Computed values

SrCaLa4C2Sn2 in I4/mmm, #139; PBEsol (remark: doubtful: the cell and its end members may not have kept one structure); energy of mixing from CaLa2CSn and SrLa2CSn in the P4/mmm structure 2.355 meV/atom